{"compound": "ZrI₄ on the Al-terminated (110) surface of D0₂₃ ZrAl₃", "method": "detailed balance with unit sticking on rev-vdW-DF2", "remark": "this method missed its lab check on binding energies", "base-10 logarithm of the desorption rate constant in s⁻¹ at 200 °C": -10.9, "base-10 logarithm of the desorption rate constant in s⁻¹ at 300 °C": -5.9, "base-10 logarithm of the desorption rate constant in s⁻¹ at 400 °C": -2.5}
{"compound": "Al(N(CH3)2)2(acac) adsorbed on Al/Cu-terminated η2-CuAl(001) (axes b < c < a)", "system": "acac: acetylacetonate", "method": "detailed balance with unit sticking on rev-vdW-DF2", "remark": "this method missed its lab check on binding energies", "base-10 logarithm of the desorption rate constant in s⁻¹ at 200 °C": -11.4, "base-10 logarithm of the desorption rate constant in s⁻¹ at 300 °C": -5.6, "base-10 logarithm of the desorption rate constant in s⁻¹ at 400 °C": -1.6}